Simulation summary

PW91 run on Ti4AlCN4 in R3m finished: density of states within about 0.2 eV of the Fermi energy = 0.323 states/eV per atom